bare (110) face of molybdenum, reaction Zr(NMe2)4 → C8H23N4Zr* + H* (by C-H scission; Zr(NMe2)4 = tetrakis(dimethylamido)zirconium), 1.12 nm² cell by rev-vdW-DF2//r²SCAN+rVV10 (remark: not checked against measurements) => reaction energy (from the separated reactants to the adsorbed products, with the surface annealed) -4.19 eV
surface reaction CH2C(O)O(ads) + O(ads) → CHC(O)O(ads) + OH(ads) on Ru(10-11) by RPBE//rev-vdW-DF2 (remark: not checked against measurements) => reaction energy (each species adsorbed separately) 0.51 eV
H2* + Br* -> HBr* + H* step on the W(110) slab by r²SCAN+rVV10//rev-vdW-DF2 (remark: not checked against measurements) => reaction energy (each species adsorbed separately) 1.59 eV
reaction Si3H8* → SiH3SiH2* + SiH3* on Si-terminated C54-TiSi2(111) precovered with 8.8 Br per nm², 1.36 nm² cell by RPBE//rev-vdW-DF2 (remark: not checked against measurements; the surface itself rearranges; the layer rearranges into a lower form than its reference; it may split as it lands; the layer rearranges into a higher form than its reference, and a lower one may exist; an adsorbed state may be short-lived; the layer has a lower arrangement that the search missed; the search may have missed a lower arrangement of the layer; may include a further rebuilding of the surface; the layer is metastable) => reaction energy (each species adsorbed separately) 2.60 eV
AlN(0001) with θ(NH2) = 0.75 and θ(NH3) = 0.25 per top-layer Al atom, reaction Mo(C6H6)2 → Mo(C6H6)* + C6H6, 1.00 nm² cell by r²SCAN+rVV10 (remark: not checked against measurements; a structure isn't fully relaxed; the polar slab has an unscreened field) => reaction energy (from the separated reactants to the separated products) 0.97 eV
surface reaction Al(N(CH3)2)2I(ads) → Al(N(CH3)2)I(ads) + N(CH3)2(ads) on Al3Sc(111) with mixed Al/Sc termination by RPBE//rev-vdW-DF2 (remark: this method puts whole depositions too far uphill) => reaction energy (each species adsorbed separately) -0.06 eV
methylated a-SiO2 (SiOCH model) with 2.8 Si-CH3 and 1.4 OH per nm², reaction O-H* + SiMe2Cl2 → O-SiMe2Cl* + HCl (SiMe2Cl2 = dichlorodimethylsilane), 1.45 nm² cell by ωB97M-V//r²SCAN+rVV10 with a CCSD(T) cluster correction (remark: not checked against measurements; one patch of a glass that a learned potential made; the slab may have a lower form) => reaction energy (from the separated reactants to the adsorbed products) -0.83 eV, reaction energy (from the separated reactants to the separated products) -0.53 eV, desorption energy of the gaseous product 0.30 eV
Al(CH3)Br2* → Al(CH3)Br* + Br* step on the Al-terminated γ-TiAl(110) slab by optB88-vdW//rev-vdW-DF2 (remark: this method puts whole depositions too far uphill) => reaction energy (each species adsorbed separately) 0.11 eV
Co(0001): cyclo[CH2CH2CH2CH2CH2]* → cyclo[CH2CH2CH2CH2CH]* + H* by r²SCAN+rVV10//rev-vdW-DF2 (remark: not checked against measurements) => reaction energy (each species adsorbed separately) -0.15 eV
Langmuir–Hinshelwood step CuI(ad) + Al(CH3CH(CH2)CH3)2(ad) → Cu(ad) + Al(CH3CH(CH2)CH3)2I(ad) on Al-terminated θ-CuAl2(001) by rev-vdW-DF2 (remark: this method puts whole depositions too far uphill; the surface itself rearranges) => reaction energy (each species adsorbed separately) 0.04 eV
the reaction cyclo[CH2CH2CH2CH2CH]* → cyclo[CH2CH2CH2CHCH]* + H* on Al-terminated Al3Ti(110) by RPBE//rev-vdW-DF2 (remark: not checked against measurements) => reaction energy (each species adsorbed separately) 0.41 eV
dissociation of adsorbed CH3CHCH2 into adsorbed CH3CHCH and H on Mo/Si-terminated tetragonal MoSi2(110) by optB88-vdW//rev-vdW-DF2 (remark: not checked against measurements) => reaction energy (each species adsorbed separately) 0.16 eV